- HfTiSe<sub>4</sub> in P2<sub>1</sub>/c, at 6 GPa: r2SCAN mass per unit volume 6.914 g/cm3, average nearest-neighbor distance ⟨d<sub>NN</sub>⟩ 2.503 angstrom, closest interatomic contact involving titanium 2.482 angstrom
- AlBNSb in R3m: PBEsol mass per unit volume 5.002 g/cm3, average nearest-neighbor distance ⟨d<sub>NN</sub>⟩ 1.842 angstrom, length of lattice vector a 3.397 angstrom, unit cell dimension c 17.29 angstrom, average of the 3 shortest interatomic distances from the Sb site 2.214 angstrom